Computed values

Q: What does HSE06 ΔSCF give for a Ge atom (bonded to 3 Ge at 2.48 to 2.50 Å; 0.0 Å from the defect's centre; 0.5 Å into the Ge from the interface) at a Ge dangling bond (backed by three Ge) (charge -1; 0.5 Å into the Ge from the interface) in a stack of GeO2 on Ge(111) (remark: atoms' shifts narrowly missed their lab check; one small model of the interface)?
A: The Ge 2p core-level shift relative to the same atom in the defect-free structure is -1.06 eV.

Task: estimate the DD-PBE0 on HSE06 geometries result for Al-site Ir in corundum (Al$_2$O$_3$) (charge +2, spin 1, about C1 symmetry, nucleus: Al with 6 O at 1.81 to 2.04 Å, 2.89 Å from the atom with the most spin) (remark: the isotropic part lacks core polarization).
Answer: isotropic hyperfine parameter a for ²⁷Al 6.81 MHz and ²⁷Al dipolar hyperfine coupling b (A$_∥$ = a$_{iso}$ + 2b) 1.15 MHz

Q: What does r²SCAN-D4//ωB97X-D3(BJ) give for the gas-phase dissociative electron attachment e⁻ + Cr(CO)5(N2) → Cr(CO)5⁻ + N2 (remark: not checked against measurements)?
A: The reaction threshold energy from thermochemistry at 0 K is -1.40 eV.

Task: estimate the HSE06 ΔSCF on r²SCAN+rVV10 geometries result for a C atom (in a molecule with no bond to the surface; bonded to 3 H and C; one of 2 alike) of intact adsorbed Et2S on OH-terminated α-cristobalite SiO$_2$(101) bearing 4.9 single Si–OH groups per square nanometer (adsorption density 0.61 nm⁻²) (remark: not checked against measurements).
Answer: core-level C 1s binding-energy shift (relative to C bonded to 3 H and C in gaseous Et2S) -0.45 eV

Task: estimate the LC-ωPBE-D3(BJ)/SMD//B3LYP-D4 result for aqueous H$_2$O$_2$/F⁻ oxidation of the Ge-Si bond in a GeH$_3$-SiH$_3$ cluster representing SiGe (nonconcerted oxidation, 3 additional explicit H₂O, 1 M preformed etchant complex) (remark: this method missed its lab check; no saddle was found, so a constrained structure stands in for it).
Answer: Gibbs free energy change ΔG on going from the separated reactants to the second TS (Ge–Si scission) at 25 °C 81.0 kJ mol⁻¹

Task: estimate the HSE06 result for Fe on Si's site near the interface of pseudomorphic Si0.75Ge0.25 on Si(001) (2.1 Å into the Si0.75Ge0.25 from interface 1, at a site bonded to 4 Si) (remark: one site in one model; this method missed its lab check).
Answer: 57Fe isotropic hyperfine interaction at the main spin-bearing atom, charge state 0 -11.8 MHz

Q: What does PBEsol on r²SCAN geometries give for the recoil ejection of SiCl2 from the surface of initially clean Si(100)-p(2×2) (asymmetric dimers) with 8.5 Cl/nm² added (SiCl$_2$ recoiling as a unit along the outward normal, bound to the surface by 2 Si–Si bonds, its Si initially 3.57 Å below the uppermost atom, 1.18 nm² supercell at 0 K) (remark: the same calculation in r2SCAN missed its lab check on differences between elements' cohesive energies)?
A: The unrelaxed removal energy of neutral SiCl$_2$ (all atoms fixed) is 3.58 eV.

Q: What does r²SCAN molecular dynamics give for the recoil ejection of HfCl from the surface of a-HfO$_2$ with OH at 6.7 per nm², then chlorine-substituted (Cl for OH, 6.7 per nm²) (15.38 eV recoil along the outward surface normal applied to HfCl as a unit, bridging ligands included, 3 Hf-O, 3 Hf-Cl and 1 Cl-Hf surface bonds, Hf 3.66 Å beneath the topmost atom, 1.19 nm² supercell, T = 0 K, single MD trajectory, fragment taken as the kicked atoms with any ligands carried along, less any that detached) (remark: may be off, as the trajectory didn't conserve energy well; a learned potential made the glass)?
A: The departing fragment's kinetic energy normal to the surface at 15.21 fs is 12.92 eV, the departing fragment's kinetic energy normal to the surface at 31.55 fs is 9.12 eV, the departing fragment's kinetic energy normal to the surface at 48.88 fs is 6.23 eV, the departing fragment's kinetic energy normal to the surface at 71.79 fs is 4.09 eV, the departing fragment's kinetic energy normal to the surface at 101.95 fs is 2.71 eV and the departing fragment's kinetic energy normal to the surface at 137.74 fs is 1.86 eV.

Q: What does HSE06 give for the P-O pair (P$_{\mathrm{Ge}}$–O$_{\mathrm{i}}$) in diamond-cubic Ge (Cs-symmetric defect with net charge +1, using measured cell parameters)?
A: The defect bond length d_O-P from a single-k-point calculation in the 64-site supercell is 1.563 Å.

Q: What does ωB97X-D3(BJ) give for gaseous Re((CH3)3CNH)Cl4?
A: The permanent electric dipole moment (μ) is 5.08 D.

Q: What does transition-state theory on r²SCAN+rVV10 give for a Na monomer on Ir(100) (remark: this method missed its lab check on barriers)?
A: The adatom hop rate per path along the easy diffusion direction at 25 °C is 1.1e+10 s⁻¹, the adatom hop rate per path along the easy diffusion direction at 100 °C is 3.2e+10 s⁻¹ and the adatom hop rate per path along the easy diffusion direction at 250 °C is 1.1e+11 s⁻¹.

Q: What does DD-RSH-CAM give for Mg-site Sn in MgZn$_7$Se$_8$ (F-43m, no. 216) (chemically ordered alloy)?
A: The photoluminescence linewidth at 300 K for recombination of a valence-band hole with the defect in charge state +1 is 0.41 eV.

Task: estimate the HSE06 on r²SCAN geometries result for an In atom (bonded to 6 O at 2.13 to 2.25 Å) in amorphous In2O3 (defect-free, quenched sample 6) (remark: such values missed their lab check, which had only other elements; a learned potential made the glass).
Answer: ¹¹⁵In quadrupole coupling C_Q (eQV_zz/h) -164 MHz

Q: What does r2SCAN give for an In atom (bonded to 4 O; 2.84 Å from the defect) at an O vacancy holding one H (charge -1; as H on metal; the missing O was bonded to 3 In and 1 Zn; nearest metals Zn at 2.1 Å, In at 2.3 Å, In at 2.5 Å, In at 2.5 Å and In at 2.8 Å) in InGaZnO$_4$ (amorphous, low density, 5.53 g/cm³) (remark: such values missed their lab check, which had only other elements; a learned potential made the glass; it may ionize in a larger cell; metals trap two of the electrons, and in HSE06 such forms are almost never as stable as charge +1; the sign means little, as η is near 1)?
A: The ¹¹⁵In quadrupole coupling C_Q (eQV_zz/h) is 115 MHz and the quadrupole asymmetry parameter η is 0.98.

Task: estimate the HSE06 on r²SCAN geometries result for an O atom (bonded to 2 In and 1 Ga at 1.86 to 2.14 Å) in a-In-Ga-O (cation ratio In:Ga = 1:2) (quenched sample no. 8, free of defects) (remark: such values missed their lab check; a learned potential made the glass).
Answer: ¹⁷O quadrupole coupling constant (C_Q) 6.40 MHz

Task: estimate the PBEsol result for Ge randomly substituted for Ta in Ta (Im-3m, no. 229) (c = 6.0/100 per lattice site).
Answer: g(E$_F$), electronic density of states per atom at the Fermi level 1.1 states/(eV atom)

Task: estimate the optB88-vdW//rev-vdW-DF2 result for the reaction Cu(hfac)(cod)* → Cu(CF3C(O)CC(CF3)O)(cod)* + H* on Al-terminated θ-CuAl2(001) precovered with 3.8 CH3 per nm² (1.83 nm² cell, cod: 1,5-cyclooctadiene, hfac: hexafluoroacetylacetonate) (remark: the same calculation in rev-vdW-DF2 missed its lab check on clean surfaces' barriers; the surface itself rearranges; a bond is so stretched that an adsorbate may be little more than its pieces; an adsorbed state may be short-lived; it may split as it lands; the search may have missed a lower arrangement of the layer).
Answer: activation energy from the adsorbed reactant 2.64 eV

Q: What does DD-r²SCAN give for the Si-F pair (Si$_{\mathrm{C}}$–F$_{\mathrm{i}}$) in 4H-SiC (P6$_3$mc, no. 186) (at the h site of C, total magnetic moment 0 μ_B for q = +1 and 1 μ_B for q = 0, metastable configuration for q = +1) (remark: one charge is never the lowest (negative U); such values missed their lab check)?
A: The E$_{opt}$ (vertical), electron photoionization to the conduction band from charge 0 is 3.06 eV and the vertical photoluminescence energy for hole capture at charge 0 is 0.44 eV.

Q: What does HSE06-D3(BJ)//r²SCAN+rVV10 give for the ligand transfer F* + SiHCl(CH3)2 → Cl* + SiHF(CH3)2, which hands Cl to a top Ga atom (originally bonded to 5 F) on GaF$_3$ in amorphous form (in-plane supercell area: 1.39 nm2) (remark: r2SCAN+rVV10 missed its lab check on barriers; a more strongly bound state lies off this path; one site of one small amorphous model)?
A: The effective barrier including desorption, defined as the largest rise from any state to a later state is 0.49 eV.

Task: estimate the optB86b-vdW on r²SCAN geometries result for Al-site Re in Ti$_2$AlC (P6$_3$/mmc, no. 194) (remark: not checked against measurements).
Answer: dissolution energy of Re with elemental bulk Re and Al as reference states 2.00 eV

Q: What does r²SCAN molecular dynamics give for the recoil ejection of Al(OH) from the surface of AlN(10-10), with one OH on each top Al and one H on each top N (kick along the outward normal to the group Al(OH) as a whole, which has 3 Al-N bonds to the surface and whose Al lies 2.16 Å below the highest atom, 0.93 nm² cell at 0 K, one trajectory after a recoil of 15.55 eV)?
A: The displacement of the most displaced slab atom as the departing Al(OH) clears the surface is 1.03 Å.

Q: What does harmonic transition-state theory on optB88-vdW//rev-vdW-DF2 give for the reaction Ru(C6H6)(chd)* → Ru(C6H6)* + chd* on Ru(10-15) precovered with 1.2 chd per nm² (1.69 nm² cell, chd: 1,3-cyclohexadiene) (remark: the same calculation in rev-vdW-DF2 missed its lab check on clean surfaces' barriers; an adsorbate's ring lies on the surface, and has nearly left its metal; DFT didn't follow the whole path; may be too fast, as any rise to the separated fragments isn't counted)?
A: The log₁₀ of the forward rate constant k$_f$ (s⁻¹) at 200 °C is 11.5, the log₁₀ of the forward rate constant k$_f$ (s⁻¹) at 300 °C is 11.7 and the log₁₀ of the forward rate constant k$_f$ (s⁻¹) at 400 °C is 11.8.

Q: What does r²SCAN ΔSCF on r²SCAN+rVV10 geometries give for a C atom (in CH3; bonded to 3 H, and to Si and Co of the surface) of reacted InMe3 (split into CH3In (on Co and Si), CH3 (on Co and Si) and CH3 (on Si)) on pristine CoSi$_2$(111) terminated by a complete Si–Co–Si triple layer (adsorption density 0.91 nm⁻²) (remark: its lab check passed, but had no case like this; other products may be lower)?
A: The C 1s binding energy (referenced to the Fermi level, calibrated to one measured line) is 283.87 eV.

Task: estimate the DD-RSH-CAM result for Sn-site Ba in ordered inverse spinel Zn$_2$SnO$_4$ (P4$_1$22, no. 91) (remark: the carriers may be the host's own; a charge may not be stable; the host's gap may be too wide).
Answer: E(4+/3+) - E$_{VBM}$ 1.10 eV, E$_{CBM}$ - E(4+/3+) 3.68 eV, E(3+/2+) - E$_{VBM}$ 1.58 eV, E$_{CBM}$ - E(3+/2+) 3.20 eV, E(2+/0) - E$_{VBM}$ 1.93 eV and E$_{CBM}$ - E(2+/0) 2.84 eV